Computed values

Compound; Symmetry; Case; Method; Ground-state q_Bader(As) [e]; Defect-induced change in the Bader charge on arsenic [e]
zinc-blende AsGa; F-43m; Si_Ga–Si_As center, charge 0, atom: As with 1 Si at 2.40 Å and 3 Ga at 2.48 to 2.49 Å, 2.4 Å from the defect; r2SCAN meta-GGA; -0.77; -0.10